First-principles data

Within MN15, K3RbTe2Br8I4 in Pm, No. 6 (remark: doubtful: it includes the strain energy of another functional's geometry) is found to have an alloy formation enthalpy from the C2/m parent compounds K2TeBr4I2 and Rb2TeBr4I2 of 1.323 meV per atom.
KRbTeBr4I2 in Cm, No. 8 was studied in MN15 (remark: doubtful: it includes the strain energy of another functional's geometry), where its alloy formation enthalpy from the C2/m parent compounds K2TeBr4I2 and Rb2TeBr4I2 equals 1.434 meV per atom.